Computed values

| compound | space group | case | method | remark | lowest principal value of the saddle's elastic dipole less the ground state's orientation average (positive if it expands the crystal) [eV] | middle principal value of the saddle's elastic dipole less the ground state's orientation average (positive if it expands the crystal) [eV] | highest principal value of the saddle's elastic dipole less the ground state's orientation average (positive if it expands the crystal) [eV] |
|---|---|---|---|---|---|---|---|
| anatase TiO2 | I41/amd | K migration by the interstitial mechanism, path: the lowest for long-range travel, charge +1 | DFT (PBEsol) | not checked against measurements | -7.2 | 1.9 | 19.2 |